First-principles data

Q: What does PBEsol give for LiZn2AlSe4 (space group I-4, no. 82)?
A: The second-order elastic constant C13 is 42.48 GPa, the second-order elastic constant C33 is 73.22 GPa, the second-order elastic constant C44 is 29.91 GPa, the Poisson's ratio (Voigt–Reuss–Hill average) is 0.310, the longitudinal sound velocity v_l (polycrystalline) is 4.321 km s⁻¹ and the transverse elastic wave velocity in the polycrystal is 2.268 km s⁻¹.

Q: What does PBEsol give for Hf2CGe (space group R3m, no. 160)?
A: The second-order elastic constant C13 is 104.4 GPa, the second-order elastic constant C33 is 291.7 GPa, the second-order elastic constant C44 is 109.8 GPa, the Drude plasma energy ħω_p averaged over directions is 5.271 eV, the in-plane Drude plasma frequency is 5.791 eV and the unscreened plasma frequency along c is 4.036 eV.

Task: estimate the PBEsol result for Fe3CoMn2 (space group P4/mmm) (remark: doubtful).
Answer: second-order elastic constant C13 140.0 GPa, second-order elastic constant C33 350.2 GPa, second-order elastic constant C44 186.9 GPa, maximum site-projected spin moment 1.604 μ_B, Poisson's ratio (Voigt–Reuss–Hill average) 0.219 and longitudinal sound velocity v_l (polycrystalline) 6.761 km s⁻¹

Q: What does PBEsol give for Sr2HfS4 (space group I4/mmm, no. 139)?
A: The second-order elastic constant C13 is 34.75 GPa, the second-order elastic constant C33 is 127.3 GPa, the second-order elastic constant C44 is 23.90 GPa, the Poisson's ratio (Voigt–Reuss–Hill average) is 0.292, the longitudinal sound velocity v_l (polycrystalline) is 4.890 km s⁻¹ and the transverse elastic wave velocity in the polycrystal is 2.651 km s⁻¹.

Q: What does HSE06 give for Ti3Si4C7 (space group R3m, no. 160)?
A: The second-order elastic constant C13 is 97.02 GPa, the second-order elastic constant C33 is 428.9 GPa, the second-order elastic constant C44 is 33.14 GPa and the Poisson's ratio (Voigt–Reuss–Hill average) is 0.325.

Task: estimate the PBEsol result for GaAl2P2As (space group I-4m2).
Answer: second-order elastic constant C13 59.81 GPa, second-order elastic constant C33 123.2 GPa, second-order elastic constant C44 58.12 GPa, Poisson's ratio (Voigt–Reuss–Hill average) 0.263, estimated Vickers hardness (empirical correlation) 6.876 GPa and longitudinal sound velocity v_l (polycrystalline) 6.437 km s⁻¹

Q: What does PBEsol give for PtPd2In (space group P4/mmm, no. 123)?
A: The second-order elastic constant C13 is 170.9 GPa, the second-order elastic constant C33 is 233.6 GPa, the second-order elastic constant C44 is 88.99 GPa, the Poisson's ratio (Voigt–Reuss–Hill average) is 0.362, the longitudinal sound velocity v_l (polycrystalline) is 4.415 km s⁻¹ and the transverse elastic wave velocity in the polycrystal is 2.055 km s⁻¹.

Task: estimate the PBEsol result for CdInPSe (space group R3m, no. 160).
Answer: second-order elastic constant C13 37.80 GPa, second-order elastic constant C33 104.9 GPa, second-order elastic constant C44 19.66 GPa, Poisson's ratio (Voigt–Reuss–Hill average) 0.326, longitudinal sound velocity v_l (polycrystalline) 4.138 km s⁻¹ and transverse elastic wave velocity in the polycrystal 2.104 km s⁻¹